r²SCAN ΔSCF on r²SCAN+rVV10 geometries run on hydroxylated anatase TiO2(001), with 4.7 terminal OH per nm², surface Ti atom (bonded to 6 O; 1.5 Å below the adsorbate-free surface's top heavy atom) beside the adsorbed product of the step O-H* + Ti(OMe)4 → O-Ti(OMe)3* + MeOH, coverage 0.78 per nm² (remark: its lab check passed, but had no case like this; the real surface's full reconstruction is left out; the product may have lower forms; less sure for a transition metal in a compound) finished: ΔBE_initial(Ti 2p3/2) vs. substrate peak = -0.14 eV